According to rev-vdW-DF2, PF₃-precovered (1.7 nm⁻²), Si-terminated NiSi₂(111) with adsorbed SiH₃SiHSiH₃ (surface cell area 1.15 nm²) (remark: this method missed its lab check on clean surfaces; an adsorbed state may be short-lived) has an E_form using SiH₄ gas and H₂ gas as references of -1.02 eV and an adsorption energy penalty vs. the clean surface (positive = weaker binding) of -0.16 eV.